Calculated properties

We ran r²SCAN+rVV10 on the reaction O-[C3H9Si]* + HfCl4 → O-HfCl3* + [C3H9Si]Cl at a full inhibitor layer of (dimethylamino)trimethylsilane (bound by SiMe3(NMe2) + H* → SiC3H9* + C2H7N; 2.5 per nm²) on disordered RuO$_2$ layer on Ru(0001), with 3.8 OH per nm² (a model of ruthenium's native oxide) (slab cell with a surface area of 1.57 nm²) (remark: one patch of a glass that a learned potential made) and found that its interatomic distance between the reacting silicon and chlorine atoms at the transition state is 2.38 Å, its interatomic distance between the reacting hafnium and oxygen atoms at the transition state is 2.14 Å, its interatomic distance between the reacting silicon and oxygen atoms at the transition state is 2.10 Å and its interatomic distance between the reacting hafnium and chlorine atoms at the transition state is 2.57 Å.
We ran r²SCAN+rVV10 on a short-circuited metal-insulator-metal stack (metal: Rh(111), insulator: wurtzite AlN(0001)) (film thickness 8 cation planes, face-centered cubic rhodium strained in-plane to match the film, atomically sharp interfaces, single-domain state) (remark: this method missed its lab check; includes any change in the interface's bonding) and found that its electron barrier change ΔΦ$_n$ upon polarization switching (away from the electrode minus toward it) is 0.08 eV, its n-type Schottky barrier shift for P away from the electrode relative to P toward it, rescaled to a thick ferroelectric layer is 0.08 eV and its λ$_{eff}$ is 0.003 Å.
We ran r²SCAN+rVV10 on (Gd,Sc):Hf$_{0.5}$Zr$_{0.5}$O$_2$, tetragonal P42/nmc, 3.12% Gd plus 3.12% Sc cation-site substitution with compensating vacancies on 1.56% of O sites (cell and ions relaxed to zero stress, single Hf$_{15}$Zr$_{15}$GdScO$_{63}$ SQS cell) and found that its effective coordination number (ECN) of Sc is 6.0, its average bond length of Sc is 2.139 Å, its effective coordination number (ECN) of O is 3.4 and its average bond length of O is 2.152 Å.
We ran PBEsol on r²SCAN+rVV10 geometries on a free-standing (001) slab of tetragonal (P42/nmc) HfO$_2$ with 6 cation layers (indexing cell 3.6 Å × 3.6 Å × 5.2 Å, O-to-NH substitution density of 2 per 25 Å² per side) (remark: not checked against measurements; it may have no barrier to the lower form; sensitive to the arrangement of H; only metastable) and found that its abs(E$_{vac}$(top face) − E$_{vac}$(bottom face)) is 0.00 eV.
We ran harmonic transition-state theory on RPBE//rev-vdW-DF2 on bond scission in CH$_3$C(CH$_2$)(CH$_3$)N* yielding CH$_3$C(CH)(CH$_3$)N* + H* on hexagonal MoSi$_2$(10$\bar{1}$1) terminated by Si atoms and found that its log10(k$_f$/s⁻¹) at 200 °C is 1.2, its log10(k$_f$/s⁻¹) at 300 °C is 3.3, its log10(k$_f$/s⁻¹) at 400 °C is 4.8 and its log10 of the reverse rate constant in s⁻¹ at 300 °C, per site at unit coverages is 2.4.
We ran r²SCAN+rVV10 on ZnEt2 adsorbed on Mo(110), with half a layer of O in threefold hollows (2×1) (coverage 0.89 per nm², intact) (remark: at best metastable, as a reacted form is lower in r2SCAN+rVV10) and found that its energy cost of deforming the surface to its adsorbed geometry is 0.33 eV, its adsorbate deformation energy is 0.81 eV, its adsorbate-slab interaction energy, excluding deformation energies is -2.45 eV and its ΔE$_c$,nl on adsorption (nonlocal dispersion term) is -0.65 eV.
We ran r²SCAN-D4//ωB97X-D3(BJ) on the gas-phase dissociation ZrCl3(acac) → ZrCl3 + acac (acac: acetylacetonato) (remark: not checked against measurements) and found that its bond cleavage energy at 0 K is 5.10 eV.
We ran LAK on r²SCAN geometries on a Ga atom (with a share of the trapped electrons; neighbours O at 1.88, 1.93 and 1.97 Å; nearest metal Zn at 2.97 Å; 1.75 Å from the defect) at an O vacancy (charge 0; the missing O was bonded to 1 In, 1 Ga and 1 Zn; nearest metals Ga at 1.7 Å, In at 1.8 Å, Zn at 2.5 Å, Zn at 3.3 Å and Zn at 3.5 Å) in In-Ga-Zn oxide (amorphous, 1:3:6 metal atomic ratio) (remark: such values missed their lab check; a learned potential made the glass; the sign means little, as η is near 1) and found that its C_Q(⁷¹Ga) is 17.1 MHz and its EFG tensor asymmetry is 0.96.
We ran optB88-vdW//rev-vdW-DF2 on WCl$_6$(g) + 5/2 Si$_2$H$_6$(g) → WSi$_2$(s) + 3 SiCl$_2$(g) + 15/2 H$_2$(g) (remark: this method missed its lab check, putting depositions too far uphill) and found that its electronic energy of reaction is -0.33 eV, its Gibbs free energy of reaction at 200 °C and 1 bar partial pressure of each gas is -4.83 eV, its Gibbs free energy of reaction at 300 °C and 1 bar partial pressure of each gas is -5.67 eV and its Gibbs free energy of reaction at 400 °C and 1 bar partial pressure of each gas is -6.52 eV.
We ran detailed balance with unit sticking on rev-vdW-DF2 on Al(CH$_3$)Cl$_2$ on Al/Co-terminated CoAl(110) (remark: this method missed its lab check on binding energies; some starts fell apart, so it may be short-lived) and found that its log10(k$_{des}$/s⁻¹) at 200 °C is -1.1, its log10(k$_{des}$/s⁻¹) at 300 °C is 2.0 and its log10(k$_{des}$/s⁻¹) at 400 °C is 4.1.
When the initial uptake of tricarbonyl(1,3-cyclohexadiene)ruthenium with no inhibitor on H/Si(100)-(2×1) (1 H per dimer atom) vs a-SiO$_2$ (OH density 4.1 nm⁻²) (precursor pressure at the surface 10 Pa) is calculated with transition-state theory on r²SCAN+rVV10 (no better than guessing on published processes) (remark: this method missed its lab check on sticking probabilities; first steps on ideal surfaces, not a film's selectivity; one patch of a glass that a learned potential made; the limits are for a further step that takes 1 s or no time; the slab has a lower form; this approach missed its lab check on selectivity; uptake on SiO2 may be too low), the decadic logarithm of the rate of uptake on H-terminated Si normalised to that on SiO$_2$ (lower bound, 150 °C) is -10.7, the decadic logarithm of the rate of uptake on H-terminated Si normalised to that on SiO$_2$ (lower bound, 250 °C) is -10.1, the decadic logarithm of the rate of uptake on H-terminated Si normalised to that on SiO$_2$ (lower bound, 350 °C) is -8.3, the upper bound of log₁₀ of the uptake rate on hydrogen-terminated silicon relative to SiO$_2$ at 150 °C is -2.9, the upper bound of log₁₀ of the uptake rate on hydrogen-terminated silicon relative to SiO$_2$ at 250 °C is 1.0 and the upper bound of log₁₀ of the uptake rate on hydrogen-terminated silicon relative to SiO$_2$ at 350 °C is 0.8.
We ran ωB97X-D3(BJ) on gaseous HfBr(NMe2) (name: bromo(dimethylamido)hafnium) and found that its stockholder (Hirshfeld) charge on Hf is 0.35 e, its stockholder (Hirshfeld) charge on Br is -0.23 e and its net charge on the dimethylamino ligand from Hirshfeld population analysis is -0.12 e.
When $\mathrm{Zn_{Si}}$-$\mathrm{H_{i}}$ in Si (total spin moment of 1 μB in the 0 charge state and 0 μB in the -1 charge state) is calculated with HISS + one-dimensional multiphonon theory with HSE06 coupling (remark: from an extrapolated curve; other routes probably dominate; such values missed their lab check badly, and real capture can be far faster), the direct multiphonon electron capture cross-section at 300 K, charge state 0 is 9e-24 cm².
We ran RPBE + dilute-defect thermodynamics on Al$_3$Sc (Pm$\bar{3}$m, cubic) (off-stoichiometric, +0.2 at.% Al) (remark: the same calculation in r2SCAN missed its lab check on diffusion in compounds; no saddle was resolved above the path's highest minimum; the saddle point is unconfirmed) and found that its effective activation energy for diffusion via the Al interstitial at 300 °C (formation + migration) is 2.51 eV.
When an O atom (bonded to 2 Ga and 1 Zn at 1.82 to 2.00 Å) in In-Ga-Zn oxide (amorphous, 1:4:1 metal atomic ratio) (quenched sample no. 1, free of defects) is calculated with r²SCAN with semicore states (remark: such values missed their lab check; a learned potential made the glass), the ¹⁷O C_Q is 5.09 MHz.
When the gas-phase fragmentation of precursor ion GaCl$_2$(AsH$_3$)⁺ to product ion GaCl$_2$⁺ and neutral AsH$_3$ is calculated with ωB97M-V//ωB97X-D3(BJ) (remark: not checked against measurements), the 0 K dissociation energy is 1.67 eV.
We ran LAK on r²SCAN geometries on a Zn atom (bonded to 5 O; to 4 O without the defect; 3.79 Å from the defect) at an O vacancy holding one H (charge -1; as H on metal; the missing O was bonded to 1 In and 3 Zn; nearest metals Ga at 1.5 Å, In at 1.8 Å, Zn at 2.5 Å, Zn at 2.6 Å and Zn at 3.3 Å) in In-Ga-Zn oxide (amorphous, 1:1:4 metal atomic ratio) (remark: such values missed their lab check; a learned potential made the glass; metals trap two of the electrons, and in HSE06 such forms are almost never as stable as charge +1) and found that its nuclear quadrupole coupling constant C_Q of ⁶⁷Zn is 16.3 MHz.
We ran HSE06 on wurtzite Al$_{0.75}$Sc$_{0.25}$N alloyed with Zn and Hf at 8.33% and 8.33% of the cation sites, respectively (cell and ions relaxed to zero stress, single Al$_{28}$Sc$_{12}$Hf$_4$Zn$_4$N$_{48}$ SQS cell) (remark: the same calculation in r2SCAN+rVV10 missed its lab check) and found that its ε$_∞$,⊥ is 4.91 and its out-of-plane optical dielectric constant (parallel to c) is 5.18.
When $\mathrm{F_{O}}$ in rutile (TiO$_2$) (charge 0, spin 1/2, about Cs symmetry, nucleus: Ti with 6 O at 1.92 to 2.00 Å, 3.5 Å from the atom with the most spin) is calculated with DD-PBE0 on HSE06 geometries, the integrated spin magnetization in the atom's Voronoi volume is 0.026 electrons.
We ran RPBE//rev-vdW-DF2 on the surface reaction Mo(NH$_2$)I(ads) → Mo(NH)I(ads) + H(ads) on the Mo/N-terminated (001) plane of β-Mo$_2$N (remark: this method puts whole depositions too far uphill; the program warned about an electronic state) and found that its surface reaction energy ΔE, each adsorbate in its own cell is 0.06 eV.
We ran r2SCAN on wurtzite ZnO with Si on 4.17% of the cation sites and compensating vacancies on 4.17% of the cation sites (stress-free, one quasi-random Zn44Si2O48 cell) (remark: not checked against measurements) and found that its κ$_⊥$ (static, perpendicular to c, fixed strain) is 8.89 and its ε$_∥$(0) for E ∥ c at fixed strain is 10.02.
We ran PBE0-D3(BJ) on gaseous ScCp2(iPr) and found that its shortest Sc-C distance, centre to ligand is 2.221 Å, its longest Sc-C bond length, centre to ligand is 2.491 Å, its IAO partial charge of the central Sc atom is 1.24 e and its q(Sc) of the central atom from Bader analysis is 1.78 e.
We ran r²SCAN-D4/SMD//B3LYP-D4 on the aqueous cleavage of the Sn-O bond of Sn(OH)3-OSn(OH)3 (a cluster model of SnO2) by HF2⁻ (1 further explicit water, etchant at 1 mol/L, a path on which the metal first binds the new group) (remark: this method missed its lab check; includes the metal's uptake of water; the metal may hold too few waters; with so few waters the separated reactants lie too high, so the etchant seems too reactive; forms with a further bridge, which can be much lower, were left out) and found that its Gibbs free energy of association of the separated reactants into the reactant complex at 25 °C is -39.3 kJ/mol, its G$_{rel}$ of the 1st TS (forming Sn–F bond, 25 °C, zero at separated reactants) is -30.5 kJ/mol, its Gibbs free energy at 25 °C of intermediate Int1 (after the metal binds a new ligand other than water, before bond cleavage) referenced to the infinitely separated reactants is -69.9 kJ/mol, its G$_{rel}$ of the 2nd TS (H transfer, 25 °C, reference: reactants at infinite separation) is -65.7 kJ/mol, its Gibbs free energy of the second intermediate (bond intact, new non-water ligand on the metal) relative to the separated reactants at 25 °C is -83.0 kJ/mol and its TS3 free energy relative to the reactants at infinite separation (Sn-F bond-forming step with H transfer, T = 25 °C) is -70.0 kJ/mol.
We ran ωB97M-V/C-PCM//B3LYP-D4 with no outer waters on the reaction [Ag(H$_2$O)$_5$]⁺ + CN⁻ ⇌ [Ag(CN)(H$_2$O)$_2$] + 3 H$_2$O in aqueous solution (ligand, in any protonation state: cyanide) (remark: the same calculation in ωB97M-V/SMD missed its lab check; a structure keeps a stray imaginary mode) and found that its decadic logarithm of the complexation constant at 25 °C is 15.9.
When a Ga atom (neighbours O at 1.82, 1.83, 1.84 and 1.88 Å; nearest metal Zn at 2.99 Å; 4.72 Å from the defect) at an O vacancy (charge +1; the missing O was bonded to 3 Ga; nearest metals Ga at 1.8 Å, Ga at 2.0 Å, Ga at 2.1 Å, Zn at 3.3 Å and Zn at 3.6 Å) in amorphous Ga-Zn oxide (Ga:Zn = 1:1) is calculated with LAK on r²SCAN geometries (remark: a learned potential made the glass; this form is never the stable one in HSE06), the s contribution to the local spin moment in the PAW sphere is 0.003 electrons, the n$_p$↑ − n$_p$↓ within the atomic PAW sphere is 0.003 electrons and the d component of the site-projected spin magnetisation (PAW sphere) is 0.001 electrons.
We ran r2SCAN on Sb substituting for Si at the coincidence interface of tetragonal MoSi2(110) with β-Si3N4(0001) (substitution at the most open Si site, coverage one solute per 0.53 nm², 3 and 1 surface cells matched, relative rotation 29.9°, Si$_3$N$_4$ strained 3.1% and 2.8%) (remark: not checked against measurements; an idealized interface, with no sites tried inside the Si3N4) and found that its solute binding energy relative to a substitutional site in bulk MoSi$_2$, negative if bound is -1.32 eV.
When the reaction SiI4* → SiI3* + I* on Si-terminated C54-TiSi2(111) is calculated with optB88-vdW//rev-vdW-DF2 (remark: not checked against measurements), the surface reaction energy ΔE, each adsorbate in its own cell is -1.23 eV.
We ran PBE0-D3(BJ)//ωB97X-D3(BJ) on gaseous MoMe(CO)3⁺ (singlet, cation of: tricarbonyl(methyl)molybdenum) and found that its singlet-to-triplet electronic energy change is 0.37 eV.
We ran PBEsol on perovskite SrTiO3 with 3 Ba for Sr in 4 formula units (lowest arrangement found, (111) film at -2% biaxial strain, space group Pm, pseudocubic axes a ≤ b ≤ c, single domain at 0 K and fixed strain) (remark: the same calculation in r2SCAN+rVV10 missed its lab check; functionals disagree over twofold along one direction; functionals disagree on how polar it is; for one orientation of the dopants; the cell is polar, so this may be a frozen ferroelectric's response; omits the quantum motion that keeps real SrTiO3 non-polar) and found that its smallest principal component of the static permittivity tensor is 80.8, its intermediate principal static dielectric constant is 110 and its static dielectric constant κ along the highest-permittivity principal axis is 114.
We ran r2SCAN on the intrinsic stacking fault (ISF) on (111) in SiC (F$\bar{4}$3m, cubic) and found that its dilatation normal to the fault plane is 0.017 Å and its electron potential energy discontinuity at the fault, positive if higher on the cation-face side is 0.250 eV.
When the C–Rb pair (neutral atoms, isolated) (collision: head-on, energy: CM frame, electronic state: lowest found) is calculated with scalar-relativistic PBE0 (remark: not checked against measurements), the internuclear separation at closest approach for E = 1000 eV is 0.3898 Å and the internuclear separation at closest approach for E = 3000 eV is 0.2416 Å.
When the aqueous reaction H2O + [PH(O)2F]⁻ → HF + [PH(O)2(OH)]⁻ (undissociated molecules at 1 mol/L in pure water, no explicit solvent) is calculated with DLPNO-CCSD(T)/CBS//B3LYP-D4 plus ωB97M-V/SMD solvation (remark: checked against only a few measurements; the continuum hydrates HF too weakly), the reaction Gibbs energy Δ$_r$G at 25 °C is 28.1 kJ/mol.